{"compound": "BaZnO₂ (barium zincate)", "space_group": "Pna2₁, no. 33", "system": "(010) facet, film 11.0 angstroms in thickness", "method": "PBEsol+D3(BJ)", "ionization energy [eV]": 3.2}
{"compound": "Ir4Pt5", "space_group": "I4/mmm", "system": "(100) surface, 4.1 Å film", "method": "DFT-r2SCAN", "average distance from each atom to its closest neighbor [Å]": 2.626, "distance between the top and bottom atomic planes of the slab [Å]": 2.703, "minimum distance between any two atoms [Å]": 2.470}
{"compound": "SrNbO₃", "space_group": "R3̄c, no. 167", "system": "neutral Nb-site vacancy, 40 atoms per supercell", "method": "MS-B86bl", "remark": "doubtful", "density of states within about 0.4 eV of the Fermi energy [states/eV per atom]": 0.132}
{"compound": "CaMgCu₄Si₂Se₆Te₂", "space_group": "Cm, no. 8", "method": "DFT-HSE06", "orientationally averaged effective hole mass (harmonic average) [mₑ]": 0.606, "ΔH_mix relative to MgCu₂SiSe₃Te (Cm) and CaCu₂SiSe₃Te (Cm) [meV atom⁻¹]": 13.75}